Computed values

r²SCAN+rVV10 run on pristine a-InGaZnO4 after substitution of S for 0.9 O/nm², 1.16 nm² cell (remark: one patch of a glass that a learned potential made) finished: VBM of the upper half of the slab vs. vacuum = -7.29 eV, LUMO energy of the top half of the slab with respect to the vacuum level = -5.36 eV
r²SCAN+rVV10 run on (110)-oriented silicon in which every top surface atom carries one H atom, etch step (*Si)(*SiH)2SiF + HCl(g) → (*SiH)2SiClF + *SiH (HCl breaking the Si-Si back bond), 1.25 nm² cell finished: dipole change Δμ per cell along the outward surface normal (TS minus starting surface) = -0.17 e Å, Hirshfeld charge on the reacting Cl atom at the transition state = -0.04 e, Hirshfeld charge on the reacting H atom at the transition state = 0.00 e, shift in the cell's outward dipole moment in the adsorbed-product state, referenced to the surface before the step = -0.16 e Å
LAK on r²SCAN geometries run on a-Ga2O3, H atom (neighbours Ga at 1.61 Å (which has 3 O), Ga at 2.16 Å (3 O); nearest O at 2.60 and 2.69 Å) at an O vacancy holding one H (charge 0; as H on metal; the missing O was bonded to 3 Ga; nearest metals Ga at 1.8 Å, Ga at 1.9 Å, Ga at 2.1 Å, Ga at 3.1 Å and Ga at 3.3 Å) (remark: not checked against measurements; a learned potential made the glass; this form is never the stable one in HSE06) finished: isotropic hyperfine coupling a_iso(¹H) = 92 MHz, A_min(¹H) (hyperfine principal value of smallest magnitude) = 79.0 MHz, ¹H A-tensor principal value (middle by absolute value) = 81.0 MHz, strongest principal hyperfine coupling to the hydrogen-1 nucleus = 116 MHz
RPBE on rescaled r²SCAN geometries run on Cu (Fm-3m), free-standing 1.43 nm thick (100) film, 8 atomic layers (remark: not checked against measurements) finished: per-atom excess energy E_exc vs. bulk (0 K) = 0.128 eV atom⁻¹, excess energy per unit nominal surface area at 0 K = 1.22 J/m2
transition-state theory on r²SCAN+rVV10 run on OH-terminated amorphous SiO2 (4.1 OH nm⁻²), reaction O-H* + SiMe2(tBu)(NMe2) → O-SiMe2(tBu)* + HNMe2 (SiMe2(tBu)(NMe2) = (tert-butyl)(dimethylamino)dimethylsilane), 1.45 nm² cell, gas at 10 Pa (remark: this method missed its lab check on sticking probabilities; a lower path may exist; one patch of a glass that a learned potential made; the slab has a lower form) finished: Arrhenius activation energy for reaction from the adsorbed state (250 °C) = 0.83 eV, log10 of the attempt frequency for reaction from the adsorbed state in s⁻¹ at 250 °C = 12.0, log k (base 10, k in s⁻¹) for the surface reaction from the adsorbed state at 250 °C = 4.0, log10 of the rate constant of the reverse reaction in s⁻¹ at 250 °C = -2.0, decadic logarithm of the reaction probability per incident molecule at 250 °C = -6.1
HSE06//r²SCAN+rVV10 run on fluorinated α-Al2O3(0001), with 15.3 bridging F per nm², after adsorbing 1.5 HF per nm², 1.37 nm² cell (remark: a rebuilt layer, which a real surface needn't reach) finished: valence band edge of the slab, referenced to the vacuum level = -8.86 eV, E_LUMO − E_vac of the slab = -1.21 eV
ωB97M-V/SMD//B3LYP-D4 run on the aqueous cleavage of the Si-Cl bond of SiH(SiH3)2-Cl (a cluster model of silicon after a halogen's etch) by F⁻, 3 further explicit waters, etchant at 1 mol/L, associative path (remark: this method missed its lab check) finished: Eel(reactant complex) − Eel(separated reactants) = -30.8 kJ mol⁻¹, relative electronic energy of the adduct intermediate (separated reactants set to zero) = -98.3 kJ mol⁻¹, electronic energy ΔE of the product complex referenced to the free reactants = -106.3 kJ mol⁻¹
r²SCAN-D4//ωB97X-D3(BJ) run on gas-phase dissociative electron attachment e⁻ + MgMeCl → MgMe⁻ + Cl (remark: not checked against measurements) finished: thermodynamic energy threshold E_thr at 0 K = 4.10 eV
ωB97M-V//ωB97X-D3(BJ) run on dissociative (e,2e) ionization of gas-phase C2H5 to CH2⁺ and neutral CH3, parent molecule: ethyl radical (remark: not checked against measurements) finished: thermodynamic energy threshold E_thr at 0 K = 14.56 eV
rev-vdW-DF2 run on NH2 adsorbed on Rh(111) precovered with 6.0 NH per nm², 1.01 nm² cell (remark: this method missed its lab check on clean surfaces) finished: energy of formation from NH3(g) and H2(g) = -0.03 eV, shift in adsorption energy vs. the clean surface (positive if weaker) = 0.46 eV
vdW-DF2 run on ZrCl4 adsorbed on bare cubic TaN(100), distorted, coverage 0.65 per nm², intact (remark: the thin slab distorts; the surface is metastable, as it has a lower form) finished: shortest adsorbate–surface Zr–N distance = 2.14 Å
transition-state theory on ωB97M-V//r²SCAN+rVV10 run on amorphous Si2N2O slab bearing NH2 (1.7 nm⁻²), OH (3.4 nm⁻²) and NH (3.4 nm⁻²), reaction N-H* + SiMe3(NMe2) → N-SiMe3* + HNMe2 (SiMe3(NMe2) = (dimethylamino)trimethylsilane), 1.18 nm² cell, gas at 10 Pa (remark: r2SCAN+rVV10 missed its lab check on sticking probabilities; its edge-sharing tetrahedra may be unusually reactive; one patch of a glass that a learned potential made; the slab has a lower form; with estimated vibrations) finished: log k (base 10, k in s⁻¹) for the surface reaction from the adsorbed state at 250 °C = -0.1